rev-vdW-DF2//r2SCAN+rVV10 run on HNEtMe adsorbed on bare α-Al2O3(0001), coverage 0.73 per nm², intact finished: adsorption energy, defined as E(adsorbate/surface) − E(surface) − E(free adsorbate) = -2.08 eV
HSE06-D3//r2SCAN+rVV10 run on C2H4 adsorbed at the hydroxylated (001) surface of anatase TiO2, with a terminal OH density of 4.7 nm⁻², molecularly adsorbed at 0.78 per nm² (remark: not checked against measurements; the real surface's reconstruction is left out) finished: adsorption energy, defined as E(adsorbate/surface) − E(surface) − E(free adsorbate) = -0.43 eV
rev-vdW-DF2 run on RuOF(ads) on O-precovered Ru(0001) with an O areal density of 3.9 × 10^14 cm⁻², cell cross-section 1.02 nm^2 (remark: this method missed its lab check on clean surfaces) finished: energy of adsorption (negative = exothermic) = -4.32 eV, E_ads − E_ads(clean surface), positive if weaker = 0.65 eV
rev-vdW-DF2//r2SCAN+rVV10 run on HfCl4 adsorbed on amorphous HfO2 (F: 6.7 nm⁻²), molecularly adsorbed at 0.84 per nm² (remark: not checked against measurements; one small patch, and a learned potential made the glass; the surface is metastable, as it has a lower form; a bond of the surface opens) finished: adsorption energy, defined as E(adsorbate/surface) − E(surface) − E(free adsorbate) = -1.41 eV
optB88-vdW//rev-vdW-DF2 run on MoO2(acac)2 adsorbed on Mo(110) precovered with 9.1 H per nm², 1.75 nm² cell, acac: acetylacetonate (remark: the same calculation in rev-vdW-DF2 missed its lab check on clean surfaces) finished: energy of adsorption (negative = exothermic) = -5.59 eV
vdW-DF2 run on SiH2I2 adsorbed on bare Ir(111), coverage 0.98 per nm², intact (remark: the same calculation in r2SCAN+rVV10 missed its lab check; at best metastable, as a reacted form is lower in r2SCAN+rVV10) finished: adsorption energy, defined as E(adsorbate/surface) − E(surface) − E(free adsorbate) = -0.58 eV
vdW-DF2 run on O adatom on clean Ni(100), coverage of 1.04 × 10¹⁴ cm⁻² (remark: the same calculation in r2SCAN+rVV10 missed its lab check) finished: adsorption energy, defined as E(adsorbate/surface) − E(surface) − E(free adsorbate) = -5.23 eV, adsorption energy relative to ½ O2 = -2.53 eV
vdW-DF2 run on BF3/(2×1)-O/W(110) with half a monolayer of threefold-site O, molecularly adsorbed at 0.88 per nm² (remark: not checked against measurements) finished: adsorption energy, defined as E(adsorbate/surface) − E(surface) − E(free adsorbate) = -0.34 eV
HSE06-D3//r2SCAN+rVV10 run on trisilylamine adsorbed on Si0.5Ge0.5(100), with OH on each dimer's Si and H on its Ge, on alternate sides of the row, molecularly adsorbed at 0.82 per nm² (remark: not checked against measurements; one random arrangement of the alloy) finished: adsorption energy, defined as E(adsorbate/surface) − E(surface) − E(free adsorbate) = -0.79 eV
HSE06-D3//r2SCAN+rVV10 run on WF6 adsorbed on hydroxylated wurtzite ZnO(10-10), with 3.0 terminal OH, 3.0 bridging OH and 3.0 H2O per nm², molecularly adsorbed at 0.75 per nm² (remark: not checked against measurements; a bond of the surface opens) finished: adsorption energy, defined as E(adsorbate/surface) − E(surface) − E(free adsorbate) = -1.69 eV
HSE06-D3//r2SCAN+rVV10 run on thiophene adsorbed on bare α-MoO3(010), molecularly adsorbed at 0.77 per nm² (remark: not checked against measurements; the gap nearly closes, so it's sensitive to the cell and method) finished: adsorption energy, defined as E(adsorbate/surface) − E(surface) − E(free adsorbate) = -0.39 eV
ωB97M-V//r2SCAN+rVV10 run on SiMe3Cl adsorbed on Si(111), with one H on each top Si atom, molecularly adsorbed at 0.87 per nm² (remark: not checked against measurements) finished: adsorption energy, defined as E(adsorbate/surface) − E(surface) − E(free adsorbate) = -0.35 eV